DFT results

[PBE+D3(BJ)] SbVS4 in P2/m, sheet, 2 layers (remark: doubtful): cleavage energy E_cl = 0.44 J/m^2
[PET-MAD-S 1.6+D3(BJ) (machine-learned potential)] Hf3TiS8 in P2/m, sheet, 2 layers: cleavage energy E_cl = 0.39 J/m^2
[r2SCAN+D3(BJ)] GeCrTe3 in R-3, sheet, 1 layer: cleavage energy E_cl = 0.33 J/m^2
[rev-vdW-DF2] monoclinic ordered Sn₀.₅Ge₀.₅S₀.₅Se₀.₅ in Pm, No. 6, 2D sheet, 2 layers: cleavage energy E_cl = 0.50 J/m^2
[PBE+D3(BJ)] orthorhombic ordered W₀.₅Mo₀.₅Se₂ in Pmmn, No. 59, 2D sheet, 2 layers: cleavage energy E_cl = 0.59 J/m^2
[PBE+D3(BJ)] VSe2 in P-3m1, sheet, 1 layer: cleavage energy E_cl = 0.60 J/m^2
[SevenNet-l3i5+D3(BJ) (machine-learned potential)] GaTeCl in Pnnm, sheet, 3 layers: cleavage energy E_cl = 0.23 J/m^2
[MACE-MPA-0+D3(BJ) (machine-learned potential)] rhombohedral BiSbSe₃ in R3m, No. 160, 2D sheet, 3 layers: cleavage energy E_cl = 0.36 J/m^2
[MACE-MPA-0+D3(BJ) (machine-learned potential)] rhombohedral CeZrO₂S₂ in R3m, No. 160, 2D sheet, 1 layer: cleavage energy E_cl = 0.29 J/m^2
[DFT-LDA] hexagonal VSSe in P6₃mc, No. 186, 2D sheet, 1 layer (remark: doubtful): cleavage energy E_cl = 0.40 J/m^2
[SevenNet-l3i5+D3(BJ) (machine-learned potential)] tetragonal lithium hydroxide in P4/nmm, No. 129, 2D sheet, 1 layer: cleavage energy E_cl = 0.47 J/m^2
[r2SCAN+D3(BJ)] β-GaS in P63/mmc, sheet, 3 layers: cleavage energy E_cl = 0.27 J/m^2
[PBE+D3(BJ)] 1T-niobium disulfide, 2D sheet, 5 layers: cleavage energy E_cl = 0.64 J/m^2
[optB88-vdW] As in Cmce, sheet, 1 layer: cleavage energy E_cl = 0.47 J/m^2
[MACE-MPA-0+D3(BJ) (machine-learned potential)] monoclinic SnPtS₂Se₂ in Pm, No. 6, 2D sheet, 1 layer: cleavage energy E_cl = 0.47 J/m^2
[PBE+D3(BJ)] trigonal ZrSSe in P3m1, No. 156, 2D sheet, 1 layer: cleavage energy E_cl = 0.43 J/m^2